First-principles data

| Formula | Symmetry | System | Functional | net magnetization [μ_B/atom] |
|---|---|---|---|---|
| BiCl6CsMn (11-20) surface | P312, No. 149 | 3.4 Å thick | r²SCAN+rVV10 | 0.56 |